[ωB97M-V//ωB97X-D3(BJ)] gaseous AlMe2(OSiMe3), name: dimethyl(trimethylsiloxo)aluminium (remark: not checked against measurements): vertical ionization energy = 9.62 eV, adiabatic ionization energy = 8.95 eV
[r²SCAN + T-matrix and Boltzmann transport] zinc-blende GaAs in F-43m, Hf on Ga's site, charge +1, no free-carrier scattering, 1e20 defects/cm³ (remark: this method missed its lab check on dopants that give free carriers): lattice thermal conductivity at 300 K (with only the defect's mass change) = 27.3 W/(m K)
[rev-vdW-DF2] CHCHC(O)CHCCHC/Ru(0001): net Bader charge on the adsorbate = -1.62 e, work function change on adsorption (one adsorbate per 1.02 nm²) = -0.49 eV, highest harmonic wavenumber of the adsorbate = 3048 cm-1
[HSE06+rVV10 on r²SCAN+rVV10 geometries] Pb single atom on freestanding graphene with a one-hexagon pore whose 6 edge atoms are singly passivated by H (remark: not checked against measurements): barrier to pass through the sheet from where it lands = 2.09 eV
[HSE06 hybrid DFT] Ga dangling bond (backed by three N) with Si in place of the Ga near the interface of SiO2 on the polar faces of Al0.25Ga0.75N, depth 0.6 Å in Al0.25Ga0.75N from interface 1 between metal-polar (0001) Al0.25Ga0.75N and SiO2 (remark: one site in one model; the defect moves or rebonds away from this site; this method missed its lab check): isotropic Si-29 hyperfine coupling of the atom with the most spin (charge state -1) = -853.4 MHz
[HSE06 ΔSCF on r²SCAN+rVV10 geometries] hydroxylated anatase TiO2(001), with 4.7 terminal OH per nm², Ti atom (in C6H15O3Ti; bonded to 3 O, and to 2 O of the surface) of the adsorbed product of the step O-Ti(OiPr)3* + H2O → O-Ti(OH)(OiPr)2* + iPrOH (earlier: Ti(OiPr)4 binds at O-H and loses OiPr as iPrOH), coverage 0.78 per nm² (remark: not checked against measurements; the real surface's full reconstruction is left out; the product may have lower forms; less sure for a transition metal in a compound): core-level Ti 2p3/2 binding-energy shift (relative to Ti bonded to 4 O in gaseous Ti(OiPr)4) = 0.76 eV
[r²SCAN+rVV10] H-covered Ge(110) surface, apart from the reacting sites, reaction SnH4(g) → SnH3* + H* (dissociative adsorption) at two bonded surface atoms (bare Ge and bare Ge), 1.36 nm² surface cell (remark: not checked against measurements): adsorption energy before reaction (negative if bound) = -0.48 eV, reaction energy (from the separated reactants to the product) = -2.00 eV
[B2GP-PLYP-D3(BJ)//ωB97X-D3(BJ)] gaseous RuBr2(CO)⁺, quartet, cation of: dibromo(carbonyl)ruthenium (remark: a ground state's spin is unsure): electronic energy of the doublet relative to the quartet = -0.06 eV
[RPBE ΔSCF on r²SCAN+rVV10 geometries] CoSi2(111) without adsorbates, its outer trilayer consisting of one Co plane between two Si planes, Hf atom (bonded to 4 N, and to 3 Co of the surface) of intact adsorbed Hf(NMe2)4, adsorption density 0.91 nm⁻² (remark: its lab check passed, but had no case like this; its calibration, in a metal, may not carry over; less sure for a transition metal in a compound): core-level Hf 4f7/2 binding energy (from the Fermi level, calibrated to one measured line) = 15.69 eV
[r²SCAN ΔSCF on r²SCAN+rVV10 geometries] bare Cu(111), C atom (in C5CrO5; bonded to O and Cr) of reacted Cr(CO)6 (split into C5CrO5 (on Cu) and CO (on Cu)), coverage 1.14 per nm² (remark: not checked against measurements; other products may be lower): initial-state part of the C 1s shift (relative to C bonded to O and Cr in gaseous Cr(CO)6, after adding the adsorbate-free surface's work function) = -0.26 eV
[r²SCAN ΔSCF on r²SCAN+rVV10 geometries] α-cristobalite SiO2(101) with 4.9 single silanols per nm², Si atom (in Cl4HOSi2; bonded to O, Cl and Si, and to O of the surface) of the adsorbed product of the step O-Si(SiCl3)Cl2* + H2O → O-Si(SiCl3)Cl(OH)* + HCl (earlier: Si2Cl6 binds at O-H and loses Cl as HCl; SiCl3 = trichlorosilyl), coverage 0.61 per nm² (remark: not checked against measurements; the product may have lower forms): core-level Si 2p3/2 binding-energy shift (relative to Si bonded to 3 Cl and Si in gaseous Si2Cl6) = -0.86 eV, initial-state part of the Si 2p3/2 shift (relative to Si bonded to 3 Cl and Si in gaseous Si2Cl6) = -0.60 eV, final-state (screening) part of the Si 2p3/2 shift (relative to Si bonded to 3 Cl and Si in gaseous Si2Cl6) = -0.26 eV
[r2SCAN meta-GGA] amorphous InGaZnO4 with a low mass density of 5.24 g cm⁻³, In atom (with a share of the trapped electrons; neighbours O at 2.16, 2.19, 2.35 and 2.44 Å; nearest metal In at 2.97 Å; 4.5 Å from the defect) at interstitial H (charge -1; as a hydroxyl; nearest metals Zn at 2.5 Å, In at 2.7 Å, Zn at 2.7 Å, Ga at 3.0 Å and Zn at 3.2 Å) (remark: a learned potential made the glass; metals trap two of the electrons, and in HSE06 such forms are almost never as stable as charge +1; includes a lasting rearrangement of the glass): gain of s electrons in the atom's sphere (relative to the same atom without the defect) = 0.17
[harmonic transition-state theory on optB88-vdW//rev-vdW-DF2] the reaction SiN* → N* + Si* on Si-terminated NbSi2(10-12) (remark: the same calculation in rev-vdW-DF2 missed its lab check on barriers; the surface itself rearranges): log10 of the backward rate constant in s⁻¹ (300 °C, per site at unit coverages) = 7.3
[r2SCAN meta-GGA] interstitial Cl in amorphous In-Ga-Zn oxide (In:Ga:Zn = 3:1:1), charge -1, as a chloride ion, with Cl bonded to In at 2.56 Å, Zn at 2.85 Å, In at 2.93 Å (remark: a learned potential made the glass): highest harmonic wavenumber of the defect's atoms, with the host held = 253 cm-1, Bader charge of that Cl = -0.69 e
[r²SCAN+rVV10//rev-vdW-DF2] CCHCHCHCHC(ads) → CCHCHCCHC(ads) + H(ads) on the Rh(111) surface (remark: not checked against measurements; the slab's lower magnetic state isn't used): reaction energy (each species adsorbed separately) = 0.08 eV
[DD-PBE0 on HSE06 geometries] bixbyite In2O3, point defect Fe_In, charge +2, spin 3/2, on the In site with 6 O at a mean 2.18 Å, about S6 symmetry, nucleus: O with 4 In at 2.10 to 2.27 Å, 4.04 Å from the atom with the most spin, mean of 6 alike: isotropic ¹⁷O hyperfine coupling a = -1.23 MHz, axial ¹⁷O hyperfine coupling b (A∥ = a + 2b) = -0.44 MHz, quadrupole coupling eQVzz/h of ¹⁷O = -1.54 MHz, net spin on the atom (in its Voronoi cell) = 0.010 electrons
[r²SCAN-D4//ωB97X-D3(BJ)] the gas-phase dissociative electron attachment e⁻ + ReO(NMe2) → ReO + NMe2⁻ (remark: not checked against measurements; a ground state's spin is unsure; lacks the spin-orbit correction): thermochemical threshold energy at 0 K = 3.62 eV
[optB88-vdW//rev-vdW-DF2] bond-breaking step that turns adsorbed CH3C(CH2)NC into adsorbed CH2C(CH2)NC plus hydrogen adatom on Ni/Si-terminated NiSi(111) (remark: not checked against measurements; the surface itself rearranges): reaction energy (each species adsorbed separately) = 0.04 eV
[r²SCAN with HSE06 band edges] ordered Hf0.5Zr0.5O2 in Cmmm, no. 65, point defect C_O, Wyckoff site 4g with 1 Hf and 2 Zr neighbors at an average distance of 2.10 Å, under the growth conditions most favorable to the defect, Δμ_C = 0 eV and Δμ_O = -4.62 eV relative to the elemental phases (remark: the host itself is unstable; the chemical potentials are unsure; not checked against measurements): formation energy with Fermi level at valence band top (charge -2) = 10.23 eV, formation energy with Fermi level in mid gap = 4.22 eV
[r²SCAN ΔSCF on r²SCAN+rVV10 geometries] bare Mo(110) surface, C atom (in C11H13Hf; bonded to 2 C and Hf, and to 2 Mo of the surface) of reacted HfCp2Me2 (split into C11H13Hf (on Mo) and CH3 (on Mo)), adsorption density 0.89 nm⁻² (remark: not checked against measurements; other products may be lower): core-level C 1s binding-energy shift (relative to C bonded to H, 2 C and Hf in gaseous HfCp2Me2, after adding the adsorbate-free surface's work function) = -1.31 eV, initial-state part of the C 1s shift (relative to C bonded to H, 2 C and Hf in gaseous HfCp2Me2, after adding the adsorbate-free surface's work function) = 1.31 eV, final-state (screening) part of the C 1s shift (relative to C bonded to H, 2 C and Hf in gaseous HfCp2Me2, after adding the adsorbate-free surface's work function) = -2.62 eV
[r²SCAN+rVV10] bare GaN(10-10), etch step Br2(g) → Br (on 1 Ga) + Br (on 1 N) (Br2 breaking its Br-Br bond), 0.99 nm² cell (remark: charges from the smooth valence density): total Bader charge of the atoms that came from the gas (at the transition state) = -0.29 e, total Bader charge of the atoms that came from the gas (with the products adsorbed) = -0.48 e
[r2SCAN meta-GGA] Mo2N in I41/amd, no. 141, point defect Ti_i (remark: not checked against measurements; the host's order may not be its lowest; the perfect host can distort, which makes this less sure; a lower, rearranged form of the interstitial may be missing): solution energy (against bulk Ti) = 4.52 eV
[B2GP-PLYP-D3(BJ)//ωB97X-D3(BJ)] dissociative attachment process e + RuHCl3 → H + RuCl3⁻ in the gas phase (remark: not checked against measurements; a ground state's spin is unsure): thermochemical threshold energy at 0 K = -1.24 eV
[r2SCAN meta-GGA] iron-doped HfO2, antipolar orthorhombic phase (Pbca), 6.25% of cation sites doped, 1.56% of oxygen sites vacant as compensation, zero external stress, random alloy modelled by one Hf30Fe2O63 SQS (remark: not checked against measurements): energy relative to the polar Pca21 phase = -9.1 meV per formula unit
[ωB97M-V/SMD//B3LYP-D4] aqueous cleavage of the Ge-Ge bond of Ge(GeH3)(OH)2-GeH3 (a cluster model of germanium) by water (helped by F⁻), 3 additional explicit water molecules, 1 M etchant, direct pathway without adduct formation (remark: this method missed its lab check; the change with temperature is unreliable; ωB97M-V's barriers for Ge and SiGe are far above those from measured etch rates): Gibbs energy barrier at 80 °C (largest rise from the reactants or any minimum reached first) = 126.6 kJ/mol, log10 of the Eyring rate per bond in s⁻¹ (80 °C, 1 mol/L of etchant) = -5.9
[HSE06 on r²SCAN+rVV10 geometries] antipolar Pbca phase of Hf0.5Zr0.5O2 with Al and Ta substituted on 6.25% and 6.25% of the cation sites, respectively, zero external stress, random alloy modelled by one Hf14Zr14Al2Ta2O64 SQS (remark: not checked against measurements): energy relative to the polar Pca21 phase = 13.4 meV per formula unit
[scalar-relativistic LDA] pair of neutral Si and S atoms in vacuum, lowest-energy state found, with respect to the isolated atoms (remark: not checked against measurements): interaction energy (0.125 Å apart) = 11267.7 eV, interaction energy (0.15 Å apart) = 8248.4 eV, interaction energy (0.2 Å apart) = 4784.4 eV, interaction energy (0.25 Å apart) = 3003.9 eV, interaction energy (0.3 Å apart) = 2021.9 eV, interaction energy (0.35 Å apart) = 1448.0 eV
[r²SCAN with HSE06 band edges] ordered Ge0.25Si0.75 in P-4m2, no. 115, point defect O_Ge, atomically ordered alloy (remark: this method missed its lab check): highest stable charge = 0.00 e, lowest stable charge = -1 e
[rev-vdW-DF2] single copper adatom on the hydrogen-terminated (111) surface of silicon (one hydrogen atom per top-layer atom) (remark: the same calculation in r2SCAN+rVV10 missed its lab check on metal adatoms; the adatom is metastable, as it's lower once it enters or rearranges the surface): adsorption energy from the free atom (negative if bound) = -1.091 eV
[ωB97M-V//ωB97X-D3(BJ)] the gas-phase ion-pair formation e⁻ + SbHCl2 → SbHCl⁺ + Cl⁻ + e⁻ (remark: not checked against measurements): thermochemical threshold energy at 0 K = 8.16 eV
[r2SCAN meta-GGA] Cl substituting for Mo at the coincidence interface of tetragonal MoSi2(110) with N-terminated wurtzite AlN(000-1), interfacial solute density of one atom per 0.71 nm², 4:9 surface cells in coincidence at 0.1°, AlN side strained by -2.8% and -3.1% (remark: this method missed its lab check; an idealized interface, with no sites tried inside the AlN; the conductor would break within itself first; the fracture surfaces are metastable; includes a transfer of charge that parted faces wouldn't have): Rice-Wang change in the work of separation per solute atom (negative if embrittling) (solute on the AlN fracture surface) = -3.23 eV, change in the work of separation per area (solute on the AlN fracture surface) = -0.73 J/m²
[DFT (PBEsol)] o-ZrO2 (Pca2₁, polar), (001) film, +3% biaxial strain, lowest-barrier unconstrained switching path found, 32 f.u. (remark: not checked against measurements; the path passes a structure below both polar states; its saddle is one of uniform reversal): switching barrier = 8.7 meV per formula unit